Calculations on Na3GaH6 (sodium gallium hydride) (#225) with hybrid DFT (HSE06) yield a ΔHf of -0.04 eV atom⁻¹.

With DFT-PBEsol, we obtain for a (0001) slab of Fe3Co4Ge2 (iron cobalt germanide) (#164) (22.1 Å slab) a net magnetic moment μ of 1.44 μB/atom.

Calculations on a neutral missing Ir atom (v_Ir) (site 1 of 3) in K3Ir2O6 (potassium iridium oxide) (#148) (44-atom host supercell) with DFT-PBEsol yield a net spin magnetic moment per cell of 3 μB.

Calculations on neutral antisite Sb on the Au sublattice (Sb_Au) in AuSn2Sb (gold tin antimonide) (#166) (vs. pure elements, 28 atoms/cell) with DFT (r2SCAN) (remark: doubtful) yield a formation energy of 0.34 eV.

With LDA (VWN), we obtain for a (0001) slab of intermetallic Pd3Cu (#194) (8.9 Å slab) (remark: doubtful: it includes the strain energy of another functional's geometry) a surface energy σ of 1.80 J/m^2.

With DFT-PBEsol, we obtain for a (001) film of ZrAg4 (about 14 Å thick ({110} on the underlying cubic axes)) an a-axis lattice constant of 2.909 angstrom, a unit-cell edge length b of 4.150 angstrom, an avg. NN distance rNN of 2.827 angstrom and a vertical height h between the lowest and highest atoms of 12.91 angstrom.

With DFT (r2SCAN), we obtain for a Sb atom occupying a S lattice site (Sb_S) (next to 1 Cu and 3 Ti) in Cu2Ti3CrS8 (copper titanium chromium sulfide) (#166) (1 in every 16 substituted) (remark: not the ground state) a ΔE_sub of 2.78 eV.

With vdW-DF2, we obtain for the (11-20) surface of IrRhNi2Al4 (R-3m) (10.4 Å film) a D(E) averaged from about 0.2 eV below to about 0.2 eV above EF of 0.430 states/eV per atom.

With HSEsol, we obtain for CrHfCN (#8) a calculated largest Eg near the Fermi energy of 0.458 eV, a calculated energy gap between occupied and unoccupied states of 0.458 eV and a highest spin magnetic moment among all atomic sites of 2.502 μB.

With DFT (r2SCAN), we obtain for a neutral missing Hg atom (v_Hg) in ordered Cd0.75Hg0.25Se (#6) (vs. pure elements, 32 atoms/cell) a formation energy of 2.68 eV.

With DFT-PBEsol, we obtain for a (110) slab of intermetallic Ir3InAl2 (#123) (6.3 Å slab) a surface energy σ of 2.11 J/m^2.

With MACE-MPA-0 (machine-learned potential), we obtain for HfTa2Nb2C5 (hafnium tantalum niobium carbide) (#12) a volume per atom of 11.5 Å3/atom.

With DFT (r2SCAN), we obtain for a S atom occupying an O lattice site (S_O) (site 2 of 3) in barium tungstate (BaWO4) (#11) (1 in every 16 substituted) an a-axis lattice constant of 4.496 angstrom, a unit-cell edge length b of 5.639 angstrom, a c of 7.687 angstrom, an average distance from the dopant site to its nearest neighbor of 2.252 angstrom and a ΔV_atom/V_atom of 5.014 %.

Calculations on a freestanding sheet of Ge2SnF8 (#12) (N = 2 layers) with hybrid DFT (HSE06) yield a calculated Eg (direct) of 4.823 eV and a hole eff. mass (directional harmonic avg.) of 2.498 m_0.

Calculations on a Mo atom occupying a Nb lattice site (Mo_Nb) in intermetallic NbIr (#123) (1 in every 16 substituted) with DFT (r2SCAN) yield a D(E) averaged from about 0.4 eV below to about 0.4 eV above EF of 0.744 states/eV per atom.

With DFT (r2SCAN), we obtain for Al substituting for Si in NaInSi2O6 (C2/c) (1 in 8) a net spin magnetic moment per cell of 1 μB and a highest spin magnetic moment among all atomic sites of 0.648 μB.